SrPdIn [Pnma, no. 62], (001) surface plane, t$_{film}$ = 4.2 Å
functional: vdW-DF-cx
remark: doubtful: it includes the strain energy of another functional's geometry
γ$_{surf}$: 1.02 J/m²

GeSi$_{4}$C$_{4}$Sn [I$\bar{4}$, no. 82], Ga$_{Ge}$, substitution level 1/4
functional: r²SCAN
net magnetic moment of the simulation cell (spin only): 1 μ_B
largest atomic spin magnetic moment: 0.112 μ_B

Rb$_{2}$TeSe$_{2}$ [Cc, no. 9], V$_{Te}^{×}$, vs. pure elements, 30 atoms/cell
functional: r²SCAN
E$_{f}$: 1.94 eV

dilithium oxide [P4$_{2}$/mnm, no. 136], (001) surface plane, t$_{film}$ = 4.6 Å
functional: r²SCAN
electron affinity (EA): 1.78 eV

Ge$_{3}$Si$_{4}$C$_{3}$ [Cm, no. 8]
functional: GFN1-xTB (tight binding)
mean density of states in a window of roughly ±0.4 eV centred on E$_{F}$: 0.210 states/eV per atom

BaNiGe [Pnma, no. 62], (100) surface plane, t$_{film}$ = 11.7 Å
functional: r2SCAN+SOC
work function Φ: 2.68 eV

Ru$_{2}$CoAl$_{2}$ [I4/mmm, no. 139]
functional: GGA-PBEsol
magnetic moment: 0.54 μB/atom

In$_{2}$SeS [Pmn2$_{1}$, no. 31], (110) surface plane, t$_{film}$ = 3.8 Å
functional: vdW-DF3-opt1
electron affinity (EA): 4.84 eV

hcp hafnium metal, (0001) surface plane, t$_{film}$ = 15.0 Å
functional: DFT-LDA
mean density of states in a window of roughly ±0.2 eV centred on E$_{F}$: 1.051 states/eV per atom

Zr3S2Te4 [R3]
functional: SOGGA11
remark: doubtful: it includes the strain energy of another functional's geometry
formation energy from the elements: -1.21 eV atom⁻¹

tetragonal silver tetraiodocadmate [I$\bar{4}$2m, no. 121], (101) surface plane, t$_{film}$ = 17.0 Å
functional: HISS
computed bandgap: 3.60 eV

Pd5PtCu4 [P2/m]
functional: EAM (force field)
aggregate shear-wave velocity V$_{S}$: 1.960 km/s
Debye temperature from elastic constants: 274.6 K